Q: What does r2SCAN give for Na3La3S3Te2Se in Cm?
A: The calculated density is 4.368 g/cm3, the mean nearest-neighbour (NN) spacing is 2.977 angstrom, the unit-cell edge length a is 7.607 angstrom, the b lattice parameter is 13.16 angstrom, the c-axis length is 7.406 angstrom and the ∠(a, c) of the conventional cell is 110.1 °.

Task: estimate the PBEsol result for MgAu5 in P-62m, #189.
Answer: calculated density 16.43 g/cm3, mean nearest-neighbour (NN) spacing 2.869 angstrom, unit-cell edge length a 4.987 angstrom, c-axis length 4.736 angstrom and avg. NN distance at the Au site (12 neighbors) 2.887 angstrom

Task: estimate the r2SCAN result for CaInSe2 in P4/mmm, #123.
Answer: calculated density 5.017 g/cm3, mean nearest-neighbour (NN) spacing 2.939 angstrom, unit-cell edge length a 4.156 angstrom, c-axis length 5.996 angstrom and avg. NN distance at the In site (6 neighbors) 2.958 angstrom

Task: estimate the r2SCAN result for YScPd2 in Fm-3m.
Answer: calculated density 7.312 g/cm3, mean nearest-neighbour (NN) spacing 2.946 angstrom, unit-cell edge length a 6.804 angstrom and avg. NN distance at the Pd site (8 neighbors) 2.946 angstrom

Task: estimate the r2SCAN result for Cu2SnGeP4 in I-4, #82.
Answer: calculated density 4.641 g/cm3, mean nearest-neighbour (NN) spacing 2.301 angstrom, unit-cell edge length a 5.414 angstrom, c-axis length 10.80 angstrom and avg. NN distance at the Cu site (4 neighbors) 2.259 angstrom

Q: What does HSE06 give for Cs3RbTeHI in I4mm, #107?
A: The calculated density is 3.722 g/cm3, the mean nearest-neighbour (NN) spacing is 3.306 angstrom, the unit-cell edge length a is 5.718 angstrom, the c-axis length is 20.19 angstrom, the mean Cs NN distance is 2.990 angstrom and the mean Rb NN distance is 3.739 angstrom.

Q: What does r2SCAN give for LiGaH in R-3m, #166 (remark: doubtful)?
A: The calculated density is 3.108 g/cm3, the mean nearest-neighbour (NN) spacing is 1.729 angstrom and the c-axis length is 15.56 angstrom.

Q: What does r2SCAN+D3(BJ) give for As2Sb2S3Te3 in R-3m?
A: The calculated density is 5.667 g/cm3, the mean nearest-neighbour (NN) spacing is 2.790 angstrom, the unit-cell edge length a is 3.950 angstrom, the c-axis length is 56.76 angstrom and the avg. NN distance at the As site (6 neighbors) is 2.666 angstrom.

Task: estimate the r2SCAN result for Zn2PtO4 in Cmmm, #65.
Answer: calculated density 8.134 g/cm3, mean nearest-neighbour (NN) spacing 2.055 angstrom, unit-cell edge length a 5.996 angstrom, b lattice parameter 8.663 angstrom, c-axis length 3.064 angstrom and avg. NN distance at the Zn site (6 neighbors) 2.157 angstrom

Task: estimate the r2SCAN+rVV10 result for HfZr2Se6 in P-31m, #162.
Answer: calculated density 6.044 g/cm3, mean nearest-neighbour (NN) spacing 2.674 angstrom, unit-cell edge length a 6.540 angstrom, c-axis length 6.192 angstrom and Zr–neighbour distance averaged over the 6 closest atoms 2.691 angstrom

Task: estimate the HSE06 result for PbZrO3 in Imma.
Answer: calculated density 8.172 g/cm3, mean nearest-neighbour (NN) spacing 2.200 angstrom, unit-cell edge length a 5.847 angstrom, b lattice parameter 8.185 angstrom, c-axis length 5.883 angstrom and avg. NN distance at the Pb site (5 neighbors) 2.613 angstrom
In the lab, PbZrO3 (Pbam) shows a density of 8.3 g/cm³.

Task: estimate the r2SCAN result for Sc3GaN4 in C2/m.
Answer: calculated density 4.915 g/cm3, mean nearest-neighbour (NN) spacing 2.198 angstrom, unit-cell edge length a 10.38 angstrom, b lattice parameter 3.143 angstrom, c-axis length 5.470 angstrom and ∠(a, c) of the conventional cell 99.11 °

Task: estimate the r2SCAN result for Rb2AuH5 in I4mm, #107.
Answer: calculated density 3.912 g/cm3, mean nearest-neighbour (NN) spacing 2.009 angstrom, unit-cell edge length a 5.954 angstrom, c-axis length 8.931 angstrom and avg. NN distance at the Rb site (10 neighbors) 3.081 angstrom

Task: estimate the r2SCAN result for SrAl2HfO6 in R3, #146.
Answer: calculated density 6.550 g/cm3, mean nearest-neighbour (NN) spacing 1.959 angstrom, unit-cell edge length a 5.232 angstrom, c-axis length 13.35 angstrom and avg. NN distance at the Al site (6 neighbors) 1.934 angstrom

Q: What does HSE06 give for MgZrO3 in Imma?
A: The calculated density is 4.617 g/cm3, the mean nearest-neighbour (NN) spacing is 2.035 angstrom, the unit-cell edge length a is 5.694 angstrom, the b lattice parameter is 7.863 angstrom, the c-axis length is 5.254 angstrom and the avg. NN distance at the Mg site (5 neighbors) is 2.137 angstrom.

Task: estimate the r2SCAN result for Ga2SbSe in P4/mmm, #123.
Answer: calculated density 6.378 g/cm3, mean nearest-neighbour (NN) spacing 2.780 angstrom, unit-cell edge length a 3.991 angstrom, c-axis length 5.560 angstrom and avg. NN distance at the Ga site (6 neighbors) 2.808 angstrom